Computed values

Within r2SCAN meta-GGA, Zr3Ta2C5 (zirconium tantalum carbide) in R-3m is found to have a heat of formation of -0.9 eV atom⁻¹. silicon monotelluride in P-3m1 was studied in r2SCAN+rVV10, where its heat of formation equals 0.1 eV atom⁻¹. Within r2SCAN meta-GGA, zinc orthosilicate in R-3 is found to have a heat of formation of -2.3 eV atom⁻¹. When it is measured, the formation enthalpy is -1644 kJ/mol. Within r2SCAN meta-GGA, wurtz-stannite Ag2CdSiS4 is found to have a heat of formation of -0.6 eV atom⁻¹. Ba4LaO5 (barium lanthanum oxide) in I4 was studied in r2SCAN meta-GGA, where its heat of formation equals -2.8 eV atom⁻¹. Within r2SCAN meta-GGA, intermetallic PtCuGa4 in P4/mmm is found to have a heat of formation of -0.4 eV atom⁻¹. intermetallic ZrPd7 in P4/mmm was studied in r2SCAN meta-GGA, where its heat of formation equals -0.5 eV atom⁻¹. Ta4CoAs (tantalum cobalt arsenide) in P4/nbm was studied in r2SCAN+rVV10, where its heat of formation equals -0.4 eV atom⁻¹. Within r2SCAN+rVV10, Y2Ge (yttrium germanide) in P-62m is found to have a heat of formation of -0.8 eV atom⁻¹. Ni11NbO8(BO3)4 in Pmc21 was studied in r2SCAN+U, where its heat of formation equals -1.8 eV atom⁻¹. Within r2SCAN meta-GGA, BaSn2S5 (barium tin sulfide) in Pccn is found to have a heat of formation of -1.0 eV atom⁻¹. Within r2SCAN meta-GGA, MgPtF6 in Fm-3m is found to have a heat of formation of -2.4 eV atom⁻¹. Zn2InPN4 in I-4 was studied in r2SCAN+rVV10, where its heat of formation equals -0.5 eV atom⁻¹. Within r2SCAN meta-GGA, MAX-phase niobium gallium carbide is found to have a heat of formation of -0.6 eV atom⁻¹. Within r2SCAN meta-GGA, Sc6CoTe2 (scandium cobalt telluride) in P-62m is found to have a heat of formation of -0.7 eV atom⁻¹. Within r2SCAN meta-GGA, HfTiCN in R3m is found to have a heat of formation of -1.5 eV atom⁻¹. Bi2CuFeO6 (bismuth copper iron oxide) in R3 was studied in r2SCAN+U, where its heat of formation equals -1.3 eV atom⁻¹. Within r2SCAN meta-GGA, PrGeSi in Imma is found to have a heat of formation of -0.6 eV atom⁻¹. ScHf5N5 (scandium hafnium nitride) in C2/m was studied in r2SCAN meta-GGA, where its heat of formation equals -1.8 eV atom⁻¹. Within rev-vdW-DF2, YSe3 (yttrium selenide) in Cmcm is found to have a heat of formation of -1.3 eV atom⁻¹. Within r2SCAN+U, LiTi(HAsO4)(AsO4) in Pc is found to have a heat of formation of -1.9 eV atom⁻¹. Within r2SCAN meta-GGA, MgAlCrO4 (magnesium aluminum chromium oxide) in Imma is found to have a heat of formation of -2.9 eV atom⁻¹. Within r2SCAN+rVV10, orthorhombic tellurium(VI) fluoride is found to have a heat of formation of -2.2 eV atom⁻¹. Within r2SCAN+rVV10, intermetallic CaNi5 in P6/mmm is found to have a heat of formation of -0.1 eV atom⁻¹. Within optB86b-vdW, YCuAs2 (yttrium copper arsenide) in P4/nmm is found to have a heat of formation of -0.9 eV atom⁻¹. Within r2SCAN+rVV10, HoNi2Ge2 (holmium nickel germanide) in I4/mmm is found to have a heat of formation of -0.7 eV atom⁻¹. Within r2SCAN+rVV10, Er4GaTe3 (erbium gallium telluride) in Cmmm is found to have a heat of formation of -1.3 eV atom⁻¹. gamma-germanium(II) telluride in Pnma was studied in r2SCAN+rVV10, where its heat of formation equals 0.0 eV atom⁻¹. In experiments on GeTe (R3m), the formation enthalpy is -7.8 kcal/mol (298 K). ilmenite-type sodium metaniobate in R-3 was studied in HSE06+D3, where its heat of formation equals -2.6 eV atom⁻¹. As measured, NaNbO3 (Pbcm) has a formation enthalpy of -1315.9 kJ/mol (298 K). Within r2SCAN meta-GGA, VIr5 in Cmmm is found to have a heat of formation of -0.4 eV atom⁻¹. Within HSE06 hybrid DFT, GaSiO3 in P-31m is found to have a heat of formation of -2.4 eV atom⁻¹. Within r2SCAN meta-GGA, pyrite-type platinum diphosphide in Pa-3 is found to have a heat of formation of -0.8 eV atom⁻¹.